PdTaF6 (C2/m, #12), sheet, 1 layer by rVV10 -> cleavage energy 0.31 J m⁻²
YCu4Zn2 (1 0 1) surface (I4/mmm, #139), 7.8 Å film by HISS -> electron work function 4.51 eV
Ti5Co3 (P4/mmm) by OFR2 -> average DOS within approximately ±0.4 eV of the Fermi level 0.805 states/eV per atom, spin polarisation near the Fermi level 15.11 %, max. atomic spin moment ms 0.830 μB
Np4AsP3 (Im-3m, #229) by HSE06 -> net spin moment 1.93 Bohr magnetons per atom